Calculated properties

Q: What does transition-state theory on HSE06-D3(BJ)//r²SCAN+rVV10 give for tetrakis(dimethylamido)titanium adsorbed on a full inhibitor layer of bis(dimethylamino)dimethylsilane (bound by SiMe2(NMe2)2 + H* → SiC4H12N* + C2H7N; 2.1 per nm²), less one molecule per cell, on amorphous SiO2 with 4.1×10¹⁴ OH/cm² (1.45 nm² periodic slab, gas held at 10 Pa) (remark: not checked against measurements; one patch of a glass that a learned potential made; the reference layer relaxed to a lower form; the slab has a lower form; with estimated vibrations)?
A: The log10 θ_eq of the intact molecule at 250 °C, neglecting reactions is -7.9.

Q: What does transition-state theory on optB88-vdW//r²SCAN+rVV10 give for (cyclopentadienyl)tris(dimethylamido)hafnium adsorbed on a full inhibitor layer of trimethylamine (bound by NMe3 → C3H8N* + ½ H2; 3.2 per nm²) on bare Ru(0001) (1.57 nm² cell, gas at 10 Pa) (remark: not checked against measurements; with estimated vibrations)?
A: The log10 θ_eq of the intact molecule at 250 °C, neglecting reactions is -6.6.

Q: What does transition-state theory on optB88-vdW//r²SCAN+rVV10 give for bis(tert-butylimido)bis(dimethylamido)molybdenum adsorbed on a full inhibitor layer of butylphosphonic acid (bound by BuPO3H2 → PC4H10O3* + ½ H2; 5.4 per nm²), less one molecule per cell, on clean W(110) (1.48 nm² periodic slab, gas held at 10 Pa) (remark: not checked against measurements; the reference layer relaxed to a lower form; with estimated vibrations)?
A: The log10 θ_eq of the intact molecule at 250 °C, neglecting reactions is -7.7.

Q: What does transition-state theory on optB88-vdW//r²SCAN+rVV10 give for (ethylcyclopentadienyl)(pyrrolyl)ruthenium adsorbed on a-Si3N4 surface bearing 4.3 NH2 groups and 4.3 NH groups per nm² (1.16 nm² periodic slab, gas held at 10 Pa) (remark: not checked against measurements; one patch of a glass that a learned potential made; the slab has a lower form)?
A: The log10 θ_eq of the intact molecule at 250 °C, neglecting reactions is -4.1.